Simulation summary

hexagonal RbZnSb (space group P6$_3$/mmc, No. 194), at the lattice parameters of KZnSb by r²SCAN → mean distance to the nearest neighbour 2.979 Å, mean distance from the Rb site to its 12 nearest neighbours 3.714 Å
tetragonal MgAs$_2$ (space group I4$_1$22, No. 98), shear strain of +5.4% between the [110] and [001] directions by r²SCAN → mean distance to the nearest neighbour 2.522 Å, shortest distance from Mg to its first shell of neighbours 2.634 Å, longest distance from Mg to its first shell of neighbours 2.704 Å
LaPt2CuSi2 (space group P-3m1), on the lattice of LaPt2PdSi2 by r²SCAN → mean distance to the nearest neighbour 2.620 Å, mean distance from the Cu site to its 12 nearest neighbours 2.750 Å
cubic ordered Sr$_{0.5}$Ca$_{0.5}$Sc$_2$O$_4$ (space group F$\bar{4}$3m, No. 216), biaxially strained by +2.25% in the (110) plane, cell otherwise fixed by HSE → mean distance to the nearest neighbour 2.175 Å, shortest distance from Sr to its first shell of neighbours 2.339 Å, longest distance from Sr to its first shell of neighbours 2.350 Å
rhombohedral Pt$_3$Au$_2$ (space group R$\bar{3}$m, No. 166), shear strain of +1.5% between the [11$\bar{2}$0] and [0001] directions by r²SCAN → mean distance to the nearest neighbour 2.803 Å, shortest distance from Pt to its first shell of neighbours 2.789 Å, longest distance from Pt to its first shell of neighbours 2.895 Å
Ag2CeCl6Cs (space group R3), on the lattice of CsNa2CeCl6 by GGA-PBEsol → mean distance to the nearest neighbour 2.798 Å, mean distance from the Ag site to its 6 nearest neighbours 2.801 Å
rhombohedral B$_5$P$_3$AsSb (space group R3m, No. 160), shear strain of +5.4% between the [1$\bar{1}$00] and [0001] directions by r²SCAN → mean distance to the nearest neighbour 1.994 Å, shortest distance from P to its first shell of neighbours 1.920 Å, longest distance from P to its first shell of neighbours 2.064 Å
CuAu-type CuGaS$_2$, at the lattice parameters of CuAlS$_2$ by r²SCAN → mean distance to the nearest neighbour 2.275 Å, mean distance from the Ga site to its 4 nearest neighbours 2.294 Å
Cd6Ga2N (space group Fm-3m), on the lattice of Mg6Ga2N by r²SCAN → mean distance to the nearest neighbour 2.426 Å, mean distance from the Cd site to its first shell of neighbours 2.254 Å
tetragonal LaAu$_2$Zn$_2$B (space group P4/mmm, No. 123), at the lattice parameters of LaRh$_2$Zn$_2$B by r²SCAN → mean distance to the nearest neighbour 2.321 Å, mean distance from the Au site to its 2 nearest neighbours 2.066 Å
rhombohedral K$_5$AuAs$_2$ (space group R$\bar{3}$m, No. 166), at the lattice parameters of K$_5$AuP$_2$ by HSE → mean distance to the nearest neighbour 3.037 Å, mean distance from the As site to its first shell of neighbours 2.472 Å
Bi2O2Te (space group I4/mmm), +1.6% biaxial strain in the (110) plane, other dimensions held by r²SCAN → mean distance to the nearest neighbour 2.578 Å, shortest distance from O to its first shell of neighbours 2.354 Å, longest distance from O to its first shell of neighbours 2.354 Å
AlB2-type ZrB$_2$ (space group P6/mmm, No. 191), biaxially strained by +1% in the (10$\bar{1}$0) plane, cell otherwise fixed by r²SCAN → mean distance to the nearest neighbour 2.071 Å, shortest distance from Zr to its first shell of neighbours 2.562 Å, longest distance from Zr to its first shell of neighbours 2.571 Å
dhcp Pd, +1.6% strain along the [11$\bar{2}$0] axis, no transverse cell relaxation by r²SCAN → mean distance to the nearest neighbour 2.765 Å, shortest distance from Pd to its first shell of neighbours 2.765 Å, longest distance from Pd to its first shell of neighbours 2.800 Å
monoclinic GaBr (space group C2/m, No. 12), at the lattice parameters of GaCl by rVV10 → mean distance to the nearest neighbour 2.526 Å, mean distance from the Br site to its 2 nearest neighbours 2.573 Å
hexagonal Mo$_2$Co$_3$Ag (space group P$\bar{6}$m2, No. 187), at the lattice parameters of Mo$_2$Co$_3$Ni by r²SCAN → mean distance to the nearest neighbour 2.544 Å, mean distance from the Ag site to its 12 nearest neighbours 2.642 Å
HfPb2SiO8 (space group I-4m2), on the lattice of HfSn2SiO8 by GGA-PBEsol → mean distance to the nearest neighbour 1.852 Å, mean distance from the Pb site to its first shell of neighbours 2.138 Å
triclinic CaCl$_4$ (space group P$\bar{1}$, No. 2), at the lattice parameters of SrCl$_4$ by r²SCAN → mean distance to the nearest neighbour 2.488 Å, mean distance from the Ca site to its 7 nearest neighbours 2.883 Å
orthorhombic BaSrCuAs$_2$ (space group Cmc2$_1$, No. 36), shear strain of +3% between the [001] and [010] directions by GGA-PBEsol → mean distance to the nearest neighbour 2.732 Å, shortest distance from Ba to its first shell of neighbours 3.105 Å, longest distance from Ba to its first shell of neighbours 3.920 Å
orthorhombic LaSc$_2$InN$_4$ (space group Pmmm, No. 47), at the lattice parameters of YSc$_2$InN$_4$ by r²SCAN → mean distance to the nearest neighbour 2.265 Å, mean distance from the La site to its 6 nearest neighbours 2.388 Å
L12 TiAl$_3$ (space group Pm$\bar{3}$m, No. 221), biaxially strained by +1% in the (001) plane, cell otherwise fixed by r²SCAN → mean distance to the nearest neighbour 2.811 Å, shortest distance from Al to its first shell of neighbours 2.811 Å, longest distance from Al to its first shell of neighbours 2.825 Å
CaFe2Al3 (space group P4/mmm), +1.12% shear strain between [110] and [001] by r²SCAN → mean distance to the nearest neighbour 2.649 Å, shortest distance from Ca to its first shell of neighbours 3.107 Å, longest distance from Ca to its first shell of neighbours 3.237 Å
rutile-type ZrO2 (space group P42/mnm), +3% biaxial strain in the (001) plane, other dimensions held by r²SCAN → mean distance to the nearest neighbour 2.129 Å, shortest distance from O to its first shell of neighbours 2.129 Å, longest distance from O to its first shell of neighbours 2.177 Å
Z phase (TaCrN), biaxially strained by +1% in the (100) plane, cell otherwise fixed by r²SCAN → mean distance to the nearest neighbour 2.115 Å, shortest distance from N to its first shell of neighbours 2.094 Å, longest distance from N to its first shell of neighbours 2.346 Å
SnSi2Ge3 (space group I-4m2), +2% uniaxial strain along [001], other dimensions held by r²SCAN → mean distance to the nearest neighbour 2.470 Å, shortest distance from Ge to its first shell of neighbours 2.439 Å, longest distance from Ge to its first shell of neighbours 2.614 Å
tetragonal ordered Mg$_{0.5}$Zn$_{0.5}$Se (space group P$\bar{4}$m2, No. 115), biaxially strained by +2.25% in the (001) plane, cell otherwise fixed by r²SCAN → mean distance to the nearest neighbour 2.531 Å, shortest distance from Mg to its first shell of neighbours 2.592 Å, longest distance from Mg to its first shell of neighbours 2.592 Å
tetragonal CsRbCaH$_4$ (space group I4mm, No. 107), shear strain of +3% between the [100] and [001] directions by r²SCAN → mean distance to the nearest neighbour 2.506 Å, shortest distance from Cs to its first shell of neighbours 3.036 Å, longest distance from Cs to its first shell of neighbours 3.268 Å
tetragonal ordered AlP$_{0.75}$Sb$_{0.25}$ (space group I$\bar{4}$2m, No. 121), at the lattice parameters of Ga$_4$P$_3$Sb by r²SCAN → mean distance to the nearest neighbour 2.398 Å, mean distance from the Al site to its 4 nearest neighbours 2.435 Å
hexagonal Na$_2$AgInSe$_2$ (space group P$\bar{6}$m2, No. 187), at the lattice parameters of Na$_2$AgAuSe$_2$ by r²SCAN → mean distance to the nearest neighbour 2.769 Å, mean distance from the In site to its 3 nearest neighbours 2.571 Å
TiP-type ZrAs (space group P6$_3$/mmc, No. 194), shear strain of +5.4% between the [11$\bar{2}$0] and [0001] directions by r²SCAN → mean distance to the nearest neighbour 2.653 Å, shortest distance from Zr to its first shell of neighbours 2.626 Å, longest distance from Zr to its first shell of neighbours 2.877 Å
orthorhombic ordered Ga$_{0.75}$Al$_{0.25}$P$_{0.5}$Sb$_{0.5}$ (space group Amm2, No. 38), at the lattice parameters of Ga$_3$AlP$_2$As$_2$ by r²SCAN → mean distance to the nearest neighbour 2.364 Å, mean distance from the Sb site to its 4 nearest neighbours 2.505 Å
trigonal InSiS$_3$ (space group P$\bar{3}$1m, No. 162), biaxially strained by +1% in the (0001) plane, cell otherwise fixed by HSE06+D3 → mean distance to the nearest neighbour 2.243 Å, shortest distance from In to its first shell of neighbours 2.672 Å, longest distance from In to its first shell of neighbours 2.672 Å